[rev-vdW-DF2 with HSE06 band edges] alpha-aluminium oxide, Pb replacing Al (Pb(Al)), Δμi = 0 for all elements, relative to the elemental phases (remark: not checked against measurements): midgap formation energy = 9.32 eV, most stable charge state with the Fermi level at midgap = 0.00 e
[rev-vdW-DF2 with HSE06 band edges] tetragonal barium titanium oxide (space group P4mm), K replacing Ba (K(Ba)), Δμi = 0 for all elements, relative to the elemental phases (remark: the perfect host is probably unstable at 0 K; not checked against measurements): midgap formation energy = 3.42 eV, most stable charge state with the Fermi level at midgap = -1 e